Simulation summary

| crystal | space group | case | functional | result |
|---|---|---|---|---|
| rock-salt EuTe | - | - | r²SCAN | net magnetic moment 3.50 μB per atom |
| NiPtSn2Zr2 | R3m, #160 | uniaxially strained by +3% along [1-100], zero transverse strain | GW (G₀W₀@PBE) | calculated band gap 0.89 eV |
| HfWO5 | Pmn21 | -0.5% biaxial strain in the (010) plane | PBE0@PBE | calculated band gap 3.01 eV |
| AuInS3 | C2/c, #15 | - | HSE06@PBE | calculated smallest direct gap 1.408 eV |